Calculated properties

We ran ωB97X-D3(BJ) on gaseous MoCl4(OH) (name: tetrachloro(hydroxo)molybdenum) and found that its largest Cl–Mo–O bond angle is 123 degrees.